Task: estimate the r²SCAN-D4//PBE0-D3(BJ) result for the gas-phase reaction AlBr3 → AlBr2 + Br (remark: not checked against measurements).
Answer: ΔrH(298 K) 399.0 kJ mol⁻¹

Q: What does DFT-PBEsol give for an N vacancy in a stack of amorphous Al2O3 sandwiched between TaN(001) electrodes (4.4 Å inside the electrode from interface 1, at a site bonded to 6 Ta, 8.0×10¹³ per cm²) (remark: one site in one model; includes a wider rearrangement of the stack; not checked against measurements)?
A: The E_f(EF,electrode) relative to molecular N2 is 1.14 eV.

Task: estimate the hybrid DFT (HSE06) result for monoclinic (P21/c) ZrO2 with La on 6.25% of the cation sites and V on 6.25% of the cation sites (stress-free, one quasi-random Zr28La2V2O64 cell) (remark: not checked against measurements).
Answer: calculated E_gap (counting any defect levels) 3.73 eV

Task: estimate the r²SCAN on r²SCAN+rVV10 geometries result for the reaction Si-N + H2 → Si-H + H-N of one molecule with one Si-N bond in a-SiBCN containing 8 at.% H (Si28B24N54C8H10 cell) (at one 1.86 Å bond picked for a low transition state, with the attacked Si bonded to 3 N and 1 C, and the leaving N to 3 Si at angles of 107° and 119° to the bond) (remark: the same calculation in r2SCAN+rVV10 missed its lab check on reaction energies; the glass is a bond-switching model; this glass's gap and easiest reactions may be those of defects).
Answer: ΔrE relative to the infinitely separated molecule and glass, negative if exoergic -0.63 eV

Q: What does r²SCAN+rVV10 give for the reaction Sb(CH3)3(g) → Sb(CH3)2* + CH3* (dissociative adsorption) at two bonded surface atoms (bare Ge and bare Ge) on hydrogen-passivated germanium (110) surface outside the reaction site (1.36 nm² cell)?
A: The ZPE contribution to the surface reaction barrier Ea, referenced to the adsorbed reactant is -0.04 eV, the ZPE correction to the transition state energy, referenced to the separated reactants is -0.01 eV, the change in zero-point energy on adsorption, before reaction is 0.03 eV and the zero-point vibrational contribution to the energy of reaction, with the separated reactants as the zero of energy and the product as the final state is 0.02 eV.

Q: What does r²SCAN+rVV10 give for a C atom (bonded to O and W, and to Ir of the surface; one of 2 alike) of intact adsorbed W(CO)6 on adsorbate-free Ir (111) facet (coverage 0.98 per nm²) (remark: at best metastable, as a reacted form is lower)?
A: The bonded C–O distance is 1.22 Å, the bonded C–W distance is 2.18 Å, the adsorbate–surface C–Ir bond length is 1.94 Å and the height above the topmost non-hydrogen atom of the adsorbate-free surface is 1.9 Å.

Q: What does DFT (r2SCAN) give for an unsupported (100) film with a thickness of 0.43 nm, made of nickel monoaluminide in Pm-3m (3 atomic layers, both faces Al-terminated) (remark: not checked against measurements)?
A: The energy per atom relative to the bulk crystal at 0 K (excess atoms referenced to Al metal) is 0.492 eV/atom and the surface energy per nominal area at 0 K (excess atoms referenced to Al metal) is 1.45 J/m^2.

Task: estimate the DFT (r2SCAN) result for NbRh3 in P63/mmc (remark: not checked against measurements).
Answer: square of the intraband plasma energy along the a axis 27.8 eV² and squared Drude plasma frequency (ħω_p)² along c 31.9 eV²

Task: estimate the DFT (r2SCAN) result for interstitially incorporated Mo in amorphous GeSe2 (charge +3, Fermi level at mid-gap, mean over cells' lowest sites) (remark: not checked against measurements; a learned potential made the glass; the guest binds to a flaw of the glass in some cells; the glass settled further in some cells; charge or spin leaves the guest in some cells).
Answer: solution energy with respect to elemental bulk Mo 2.18 eV and solution energy relative to an isolated Mo atom -3.43 eV

Q: What does r²SCAN+rVV10 give for MoOF4 adsorbed on AlN(0001), with NH2 on three in four of the top Al atoms and NH3 on the rest (1.00 nm² cell) (remark: includes a surface proton's move; the polar slab has an unscreened field)?
A: The shortest distance from the molecule's Mo to the surface's N is 2.00 Å, the shortest distance from the molecule's F to the surface's H is 1.53 Å, the maximum Mo-F bond strain in the molecule on adsorption is 12 % and the sum of the Bader net atomic charges over the adsorbed molecule is -0.60 e.

Q: What does (RPA+rSE)@PBEsol//r²SCAN+rVV10 give for the reaction 1/2 F2(g) → F(surface) on initially bare Si0.5Ge0.5(100), with buckled dimers (p(2×2)), after adsorbing 8.2 F per nm² (1.23 nm² cell) (remark: r2SCAN+rVV10 missed its lab check on metals; a rebuilt layer, which a real surface needn't reach; one random arrangement of the alloy)?
A: The average reaction energy from zero to this coverage is -4.44 eV.

Task: estimate the a collision-limit estimate on CCSD(T)//PBE0-D3(BJ) result for the gas-phase reaction As(OH)3 → As(OH)2 + OH (remark: not checked against measurements).
Answer: log10 of the upper limit to the high-pressure-limit rate constant (s⁻¹) at 200 °C -23.6, log10 of the upper limit to the high-pressure-limit rate constant (s⁻¹) at 300 °C -16.3 and log10 of the upper limit to the high-pressure-limit rate constant (s⁻¹) at 400 °C -11.2

Task: estimate the LAK with a full core hole on r²SCAN geometries result for the mean spectrum of 8 random O atoms in amorphous In-Ga-O with In:Ga = 1:1 (defect-free, quenched sample 4, 1 eV broadening, energy scale calibrated to ZnO's measured peak) (remark: not checked against measurements; a learned potential made the glass).
Answer: O K-edge absorption cross section at the 1st of 2 peaks 0.86 Mb and σ_peak (O K-edge, 2nd of 2 peaks) 0.80 Mb

Task: estimate the ωB97M-V//ωB97X-D3(BJ) result for the gas-phase reaction SiBr3⁻ → SiBr2⁻ + Br (remark: not checked against measurements).
Answer: dissociation energy at 0 K 3.85 eV

Task: estimate the scalar-relativistic r²SCAN result for an isolated pair of neutral F and Ca atoms (lowest electronic state found, the interaction energy over the bare nuclei's repulsion) (remark: not checked against measurements).
Answer: screening function φ(0.9 Å) 0.0171, screening function φ(1 Å) 0.0117, screening function φ(1.1 Å) 0.00771, screening function φ(1.2 Å) 0.00459, screening function φ(1.3 Å) 0.00203 and screening function φ(1.4 Å) -8.55e-06

Q: What does r²SCAN-D4//ωB97X-D3(BJ) give for the gas-phase ion-pair formation e⁻ + Mo(MeCp) → Mo⁺ + MeCp⁻ + e⁻ (remark: not checked against measurements)?
A: The thermochemical reaction threshold ΔE(0 K) is 7.95 eV.

Q: What does DFT (r2SCAN) give for V_Pd-V_Si divacancy in palladium silicide in P-62m (remark: not checked against measurements; the vibrations may not be converged with the k-points; a lower path may exist; may depend on the cell's size; the crystal distorts easily, so it may depend on the cell; may be far off, as the crystal is nearly unstable)?
A: The Vineyard attempt frequency in the basal plane is 140 THz.

Q: What does rev-vdW-DF2 give for the sublimation of 1/2 Ni2(C5H5)2(CO)2(s) to NiC6H5O(g) (molecular crystal, space group P-1, 4 formula units per primitive cell, an ordered model of a disordered crystal) (remark: this method missed its lab check on differences between like compounds; this functional's sublimation energies depend on the pseudopotentials)?
A: The static sublimation energy without vibrational contributions is 175.6 kJ mol⁻¹ and the sublimation enthalpy at 298 K from the static energy with a −2RT correction is 170.6 kJ mol⁻¹.

Task: estimate the r²SCAN+rVV10 result for NH(ads) on bare α-phase Al2O3(0001) (coverage 0.73 per nm², intact) (remark: not checked against measurements).
Answer: energy of adsorption, negative when adsorption is favorable -1.64 eV

Q: What does r²SCAN with semicore states give for an O atom (bonded to 4 In at 2.11 to 2.39 Å) in amorphous In-Ga-Zn oxide (In:Ga:Zn = 2:2:1) (defect-free, quenched sample 3) (remark: such values missed their lab check; a learned potential made the glass)?
A: The ¹⁷O C_Q is -2.11 MHz.

Q: What does DFT (r2SCAN) give for a Zn atom (bonded to 4 O; 3.85 Å from the defect) at an O vacancy holding one H (charge +1; as H on metal; the missing O was bonded to 2 In and 1 Ga; nearest metals Ga at 1.8 Å, In at 2.0 Å, In at 2.4 Å, Zn at 3.2 Å and Zn at 3.3 Å) in InGaZnO4 (amorphous, quench rate = 3 K/ps) (remark: such values missed their lab check; a learned potential made the glass)?
A: The QCC C_Q for Zn-67 is -9.7 MHz and the electric-field-gradient (EFG) asymmetry η is 0.86.

Q: What does RPBE on r²SCAN geometries give for interstitially incorporated W in amorphous Ta75Si25 (relaxed from the largest voids, mean over sites) (remark: the same calculation in r2SCAN missed its lab check; a learned potential made the glass; single hops understate the barrier to diffusion)?
A: The minimum single-hop barrier is 1.35 eV and the solution energy at the saddle point of the lowest-barrier hop, relative to bulk W is 2.73 eV.

Task: estimate the LAK on r²SCAN geometries result for a Zn atom (bonded to 4 O; 2.68 Å from the defect) at an O vacancy (charge +2; the missing O was bonded to 1 In, 1 Ga and 2 Zn; nearest metals Zn at 1.9 Å, Ga at 2.0 Å, In at 2.0 Å, Zn at 2.7 Å and Zn at 3.7 Å) in amorphous In-Ga-Zn oxide (In:Ga:Zn = 2:1:1) (remark: such values missed their lab check; a learned potential made the glass; includes a lasting rearrangement of the glass; the sign means little, as η is near 1).
Answer: QCC C_Q for Zn-67 20.8 MHz

Task: estimate the transition-state theory on rev-vdW-DF2//r²SCAN+rVV10 result for the reaction Ru(tmm)(CO)3 → C7H5O3Ru* + H* (by C-H scission; Ru(tmm)(CO)3 = tricarbonyl(trimethylenemethane)ruthenium) at a full inhibitor layer of (dimethylamino)trimethylsilane (bound by SiMe3(NMe2) → SiC5H14N* + ½ H2; 2.0 per nm²), less one molecule per cell, on bare (110) face of tungsten (1.48 nm² cell, gas at 10 Pa) (remark: not checked against measurements; with estimated vibrations).
Answer: log10 of the net rate per site in s⁻¹ at 150 °C, ignoring competing reactions 4.2, log10 of the net rate per site in s⁻¹ at 250 °C, ignoring competing reactions 4.2 and log10 of the net rate per site in s⁻¹ at 350 °C, ignoring competing reactions 4.1

Task: estimate the ωB97M-V/SMD//B3LYP-D4 with no outer waters result for the aqueous equilibrium [HfF6]²⁻ + F⁻ ⇌ [HfF7]³⁻ (remark: this method missed its lab check; the method's mean absolute error on like measurements is 8.1 log units).
Answer: log stability constant (log₁₀ K) at 25 °C -2.5 and ΔG°_rxn(25 °C) 14.5 kJ mol⁻¹

Q: What does DFT (r2SCAN) give for sulfur at the coincidence-lattice interface between the (111) face of Rh and the (001) face of TiN (most stable site, one solute atom per 1.00 nm², matched at 16:11 surface cells, rotated by 4.3°, TiN strained by 2.4% and -0.8%) (remark: an idealized interface, with no sites tried inside the TiN)?
A: The shortest S-Rh distance from the solute is 2.36 Å, the shortest S-Ti distance from the solute is 2.88 Å, the shortest S-N distance from the solute is 3.12 Å, the atoms-in-molecules (AIM) charge of the S solute atom is -0.53 e and the sulfur solute atomic volume from Voronoi analysis is 14.0 Å³.

Q: What does transition-state theory on r²SCAN+rVV10 give for the reaction O-Hf(OEt)3* → O-HfH(OEt)2* + MeCH=O (β-hydride elimination; following O-H* + Hf(OEt)4 → O-Hf(OEt)3* + EtOH; the grafted Hf is bonded to one O and one OH of the surface) on α-cristobalite SiO2(101) with 4.9 single Si-OH groups per nm² (1.63 nm² cell) (remark: not checked against measurements; the products lie above the transition state; the saddle may be that of another motion)?
A: The log₁₀ of the first-order rate constant for barrier crossing at 100 °C, in s⁻¹ is -12.6, the log₁₀ of the first-order rate constant for barrier crossing at 200 °C, in s⁻¹ is -7.3, the log₁₀ of the first-order rate constant for barrier crossing at 300 °C, in s⁻¹ is -3.8 and the log₁₀ of the first-order rate constant for barrier crossing at 400 °C, in s⁻¹ is -1.3.

Task: estimate the DFT (r2SCAN) result for an O atom (bonded to 4 Zn; 3.57 Å from the defect) at interstitial H (charge -1; as a hydroxyl; nearest metals Zn at 2.4 Å, In at 2.6 Å, In at 2.8 Å, In at 2.9 Å and In at 3.1 Å) in amorphous In-Ga-Zn oxide (In:Ga:Zn = 5:1:6) (remark: such values missed their lab check; a learned potential made the glass; metals trap two of the electrons, and in HSE06 such forms are almost never as stable as charge +1; includes a lasting rearrangement of the glass).
Answer: ¹⁷O C_Q 1.54 MHz and electric-field-gradient (EFG) asymmetry η 0.84

Task: estimate the PBE0-D3(BJ)//ωB97X-D3(BJ) result for gaseous CoI(CO)3⁺ (doublet, cation of: tricarbonyliodocobalt) (remark: a ground state's spin is unsure).
Answer: electronic energy of the quartet relative to the doublet 0.15 eV

Task: estimate the LAK on r²SCAN geometries result for ZnO:Mo (P63mc, [Mo] = 1.2×10²¹ cm⁻³, 2.78% of Zn sites) (periodic array of neutral dopants, at the undoped r2SCAN lattice, site symmetry 3m, no spin-orbit coupling) (remark: the same calculation in HSE06 missed its lab check; the Fermi level is uncertain).
Answer: Fermi level with the valence band maximum set to zero 3.027 eV and increase in the optical absorption threshold energy 1.769 eV

Task: estimate the ωB97M-V//PBE0-D3(BJ) result for the gas-phase reaction CH3CH2OH → C2H4 + H2O (remark: not checked against measurements).
Answer: ΔrH(298 K) 51.9 kJ mol⁻¹

Q: What does HSE06 on r²SCAN geometries give for an O atom (bonded to 2 In and 1 Zn; to 3 In and 1 Zn without the defect; 1.60 Å from the defect) at interstitial H (charge +1; as a hydroxyl; nearest metals In at 2.3 Å, Zn at 2.5 Å, In at 2.6 Å, In at 2.6 Å and In at 2.9 Å) in amorphous In-Zn oxide (In:Zn = 1:1) (remark: such values missed their lab check; a learned potential made the glass)?
A: The ¹⁷O C_Q is -3.94 MHz.